Computed values

DFT-HSE06 run on CuYTe2 (space group R3m, rhombohedral), at the lattice parameters of CuInTe2 (remark: without LO-TO splitting) finished: highest zone-center phonon frequency = 238 cm-1
EAM (force field) run on Pd2Ag2Al (space group I4/mmm, tetragonal), +1.5% [100]/[001] shear strain (remark: doubtful: it relaxed to a cell whose proportions differ from the given one's by over 8%; without LO-TO splitting) finished: highest zone-center phonon frequency = 284 cm-1
PET-OMAD-S (machine-learned potential) run on Cs2Ag2Cd2Te3Se (space group C2) (remark: without LO-TO splitting) finished: highest zone-center phonon frequency = 159 cm-1
r2SCAN+D3(BJ) run on AsP3O4F4 (space group P1, triclinic) (remark: without LO-TO splitting) finished: highest zone-center phonon frequency = 931 cm-1
PET-OMAD-S (machine-learned potential) run on BePbSn2Te4 (space group P2/m, monoclinic) (remark: without LO-TO splitting) finished: highest zone-center phonon frequency = 177 cm-1
SevenNet-0 (machine-learned potential) run on MgZn4S5 (space group R-3m, rhombohedral) (remark: without LO-TO splitting) finished: highest zone-center phonon frequency = 301 cm-1
rev-vdW-DF2 run on In2SeS (space group P3m1, trigonal) (remark: without LO-TO splitting) finished: highest zone-center phonon frequency = 270 cm-1
DFT-PBEsol run on Cu2TiAs2 (space group P-3m1), on the lattice of Cu2HfAs2 (remark: without LO-TO splitting) finished: highest zone-center phonon frequency = 211 cm-1
DFT-r2SCAN run on Mg2CdTeO6 (space group R3, rhombohedral) (remark: without LO-TO splitting) finished: highest zone-center phonon frequency = 707 cm-1
PET-OMat-S (machine-learned potential) run on NbRu4Zn2Ge (space group P4/mmm, tetragonal) (remark: without LO-TO splitting) finished: highest zone-center phonon frequency = 251 cm-1
PET-OMat-S (machine-learned potential) run on Ba2AuIn3 (space group Cm, monoclinic) (remark: without LO-TO splitting) finished: highest zone-center phonon frequency = 133 cm-1
vdW-DF3-opt2 run on RuPt (space group P4/mmm), +1.8% shear strain between [100] and [001] (remark: without LO-TO splitting) finished: highest zone-center phonon frequency = 211 cm-1
PET-OMAD-S+D3(BJ) (machine-learned potential) run on Ga2Se2S (space group Cm), -4.5% biaxial strain in the (100) plane (remark: without LO-TO splitting) finished: highest zone-center phonon frequency = 365 cm-1
DFT-PBEsol run on In3GaP2Sb2 (space group C2/m, monoclinic) (remark: without LO-TO splitting) finished: highest zone-center phonon frequency = 222 cm-1
SevenNet-l3i5 (machine-learned potential) run on La2MnFeO6 (space group R-3, rhombohedral) (remark: without LO-TO splitting) finished: highest zone-center phonon frequency = 572 cm-1
SevenNet-l3i5+D3(BJ) (machine-learned potential) run on SeS2 (selenium disulfide) (space group P1, triclinic) (remark: without LO-TO splitting) finished: highest zone-center phonon frequency = 461 cm-1